First-principles data

## amorphous InGaZnO4 of low density (4.75 g/cm³), In atom (with a share of the trapped electrons; neighbours O at 2.09, 2.18, 2.26 and 2.38 Å; nearest metal In at 2.84 Å; 1.64 Å from the defect) at an O vacancy holding one H (charge -1; as H on metal; the missing O was bonded to 3 In; nearest metals In at 1.6 Å, In at 1.9 Å, In at 2.1 Å, Zn at 3.0 Å and Zn at 3.3 Å)
LAK ΔSCF on r2SCAN geometries results
remark: not checked against measurements; a learned potential made the glass; it may ionize in a larger cell; metals trap two of the electrons, and in HSE06 such forms are almost never as stable as charge +1; without the cell's charged background, about 0.2 eV higher per unit of positive charge
In 3d core-level binding energy shift relative to the In average in the defect-free film: -0.97 eV

## amorphous In-Ga oxide (In:Ga = 3:1), In atom (neighbours O at 2.17, 2.20, 2.23, 2.27, 2.30 and 2.39 Å; H at 1.97 Å; nearest metal In at 3.28 Å; 1.97 Å from the defect) at an O vacancy holding two H (charge 0; as two H on metals; the missing O was bonded to 3 In; nearest metals In at 1.9 Å, In at 2.1 Å, In at 2.1 Å, In at 3.7 Å and In at 3.7 Å)
HSE06 ΔSCF on r2SCAN geometries results
remark: not checked against measurements; a learned potential made the glass
In 3d core-level binding energy shift relative to the In average in the defect-free film: 0.16 eV